{"compound": "clean GaN(0001) surface with gallium adatoms in a (2×2) arrangement", "system": "neutral Ca atom on Ga's site, 1.05 nm² supercell", "method": "r²SCAN+rVV10", "remark": "includes a rearrangement of the surface; the dopant has lost some of that site's bonds; the polar slab has an unscreened field", "mean length of the Ca atom's bonds to the host (in an adatom's place) [Å]": 2.97}